According to HSE06+D3, SrPH (space group R3m, No. 160) has a net moment of 0.00 μB per atom.